DFT results

formula; space group; system; functional; remark; result
Yb2Co3NiSi4; C222; -; HSE06; -; calculated bandgap 0.00 eV
C18H4F4N4S4; P-1; at 2 GPa; HSEsol; -; "calculated lowest direct bandgap 1.724 eV; directionally averaged hole effective mass (harmonic mean) 0.665 mₑ"
Fe3Se4; C2/m; -3% uniaxial strain along [100]; GGA-PBEsol; doubtful; spin polarization near EF 2.38 %
TiFe2Ga5; I4/mmm; -; GGA-PBEsol; -; calculated bandgap 0.00 eV
CSe2; R-3c; at 1 GPa; PBEsol+D4; -; electron band mass 1.06 mₑ
RuO4; C2/c; -; PET-OMAD-S+D3(BJ) (machine-learned potential); -; average volume per atom 14.8 Å³/atom
MgCoGaO4; Imma; -; MACE-MPA-0 (machine-learned potential); -; "VRH shear modulus G 72.79 GPa; modulus of elasticity (Hill average) 182.8 GPa; Poisson's ratio νH in the Hill approximation 0.256; longitudinal sound speed in the polycrystalline material 6.611 km s⁻¹; speed of sound (shear waves, polycrystal) 3.787 km s⁻¹; Debye temperature ΘD from the average sound velocity 578.7 K"
Mg2Ge; Pnma; -1.6% biaxial strain in the (001) plane; AM05; -; DOS near EF (about ±0.4 eV) 0.229 states/eV per atom
BaNa2GeSSe3; Cm; -; GGA-PBEsol; -; average volume per atom 25.7 Å³/atom
Sc2NbMo3; R-3m; -; GGA-PBEsol; -; "elastic modulus C33 231.4 GPa; elastic modulus C44 39.73 GPa; Poisson's ratio νH in the Hill approximation 0.367; longitudinal sound speed in the polycrystalline material 5.549 km s⁻¹; speed of sound (shear waves, polycrystal) 2.542 km s⁻¹; Debye temperature ΘD from the average sound velocity 324.4 K"
LaMnAl6; P4/mmm; spins ferromagnetic; PBEsol+SOC; -; "DOS near EF (about ±0.4 eV) 0.517 states/eV per atom; highest spin magnetic moment among all atomic sites 2.484 μ_B; magnitude of the largest atomic orbital magnetic moment 0.025 μ_B"
Cu2HfZr2S8; C2/m; -; PET-OMat-S (machine-learned potential); -; average volume per atom 20.5 Å³/atom
Ga4Al3NP6; R3m; -; r²SCAN; -; average volume per atom 18.9 Å³/atom
MnFe14Al; Cmmm; +1% uniaxial strain along [001]; GGA-PBEsol; -; "cell parameter a 5.567 angstrom; b-axis length 7.913 angstrom; cell length c 7.985 angstrom; crystal density 8.154 g cm⁻³; average nearest-neighbor distance ⟨dNN⟩ 2.411 angstrom; distance from aluminum to the closest atom in its first coordination shell 2.419 angstrom"
C27H22N2O; P-1; at 1 GPa; LDA; -; electron band mass 2.14 mₑ
BaSrCuO2F2; Cmcm; -; GGA-PBEsol; -; "DOS near EF (about ±0.4 eV) 0.160 states/eV per atom; VRH shear modulus G 42.35 GPa; modulus of elasticity (Hill average) 110.4 GPa; Poisson's ratio νH in the Hill approximation 0.304; longitudinal sound speed in the polycrystalline material 5.191 km s⁻¹; speed of sound (shear waves, polycrystal) 2.757 km s⁻¹"
ScCrIr6; P4/mmm; -; HSE06; -; DOS near EF (about ±0.2 eV) 0.400 states/eV per atom
zinc-blende Si0.5Ge0.5; -; +2% uniaxial strain along [001]; GFN1-xTB (tight binding); doubtful: the gap is so narrow that the bands may be inverted; directionally averaged hole effective mass (harmonic mean) 0.220 mₑ
B2Br3I3; Pm; at 8 GPa; rev-vdW-DF2; -; average volume per atom 24.2 Å³/atom
Cu3Al5; C2/m; at 4 GPa; EAM (force field); -; average volume per atom 13.1 Å³/atom
VCrGaC; P3m1; P3m1 order with 33% unlike pairs; MACE-MPA-0 (machine-learned potential); -; B0 185 GPa
TaCr2BC; Pmc2_1; -; MN15-L; -; DOS near EF (about ±0.2 eV) 0.727 states/eV per atom
LiLuH4; I4_1/a; -; r²SCAN; -; average volume per atom 10.0 Å³/atom
ScAlN2; C2/m; on the lattice of InAlN2; GGA-PBEsol; -; electron band mass 0.37 mₑ